DFT results

| Compound | Symmetry | System | Theory | Remark | Result |
|---|---|---|---|---|---|
| 4H-SiC | P63mc | Mg on Si's site next to Si on C's site, on the quasi-cubic site of C and the quasi-cubic site of Si, net spin 1 μB at charge +3 and 2 μB at charge +2 | DD-r2SCAN | it has rearranged away from the named sites; one charge is never the lowest (negative U) | (2+/3+) thermodynamic transition level above the valence band edge 1.33 eV; (2+/3+) thermodynamic transition level below the conduction band edge 2.17 eV |
| alpha-As2Te3 | - | potassium on the arsenic site, 4i lattice site, nearest-neighbour shell of 3 Te atoms, mean separation 2.67 Å | DD-RSH-CAM | a lower state may be missing; not converged with the cell's size; spin-orbit coupling matters here, and is left out; this method missed its lab check | (2-/0) thermodynamic transition level above the valence band edge 0.18 eV; (2-/0) thermodynamic transition level below the conduction band edge 0.43 eV |
| ordered In0.25Al0.75As | P-43m, No. 215 | selenium on the arsenic site, ordered alloy | DD-RSH-CAM + a hydrogenic model with r2SCAN's band mass | this method missed its lab check | (0/+) thermodynamic transition level above the valence band edge 2.20 eV; (0/+) thermodynamic transition level below the conduction band edge 0.06 eV |
| zinc-blende CdTe | - | gadolinium on the cadmium site | DD-RSH-CAM + a hydrogenic model with r2SCAN's band mass | spin-orbit coupling matters here, and is left out; this method missed its lab check; 4f levels left out | (0/+) thermodynamic transition level above the valence band edge 1.95 eV; (0/+) thermodynamic transition level below the conduction band edge 0.01 eV |
| Si2ON2 | Cmc2_1, No. 36 | tungsten on the silicon site | DD-RSH-CAM | spin-orbit coupling matters here, and is left out; less sure for a partly filled d or f shell; the carriers may be the host's own; a charge may not be stable; the host's gap may be too wide | (4-/3-) thermodynamic transition level above the valence band edge 7.77 eV; (4-/3-) thermodynamic transition level below the conduction band edge 0.36 eV |
| diamond cubic Si | Fd-3m | Al on Si's site next to Se on Si's site, net spin 0 μB at charge +1 and 1 μB at charge 0 | DFT (r2SCAN) | this method missed its lab check | (0/+) thermodynamic transition level above the valence band edge 0.59 eV; (0/+) thermodynamic transition level below the conduction band edge 0.18 eV |
| cubic ZnS | - | carbon on the sulfur site | DD-RSH-CAM | - | (3+/4+) thermodynamic transition level above the valence band edge 0.36 eV; (3+/4+) thermodynamic transition level below the conduction band edge 3.74 eV; (2+/3+) thermodynamic transition level above the valence band edge 0.72 eV; (2+/3+) thermodynamic transition level below the conduction band edge 3.37 eV; (2-/-) thermodynamic transition level above the valence band edge 2.54 eV; (2-/-) thermodynamic transition level below the conduction band edge 1.56 eV |
| quartz-type GeO2 | - | platinum on the germanium site | DD-RSH-CAM | spin-orbit coupling matters here, and is left out; less sure for a partly filled d or f shell; the host's gap may be too wide | (0/2+) thermodynamic transition level above the valence band edge 3.37 eV; (0/2+) thermodynamic transition level below the conduction band edge 5.00 eV; (-/0) thermodynamic transition level above the valence band edge 4.87 eV; (-/0) thermodynamic transition level below the conduction band edge 3.50 eV; (2-/-) thermodynamic transition level above the valence band edge 6.75 eV; (2-/-) thermodynamic transition level below the conduction band edge 1.63 eV |